Computed values

r2SCAN+rVV10//rev-vdW-DF2 gives the reaction CH3CH2OH* → CH3CH2O* + H* on Ru(0001) precovered with 5.9 Cl per nm² (1.02 nm² cell) (remark: not checked against measurements) a reaction energy (each species adsorbed separately) of -0.01 eV.
r2SCAN+rVV10 predicts that the reaction Si(SiH3)4(g) + H* → Si(SiH3)3* + SiH4(g) (exchange with a surface group; the two bonds swap partners) at a surface Ge atom on H-covered Ge(111) (1.25 nm² cell) (remark: not checked against measurements) has a reaction energy (from the separated reactants to the separated products) of -0.53 eV.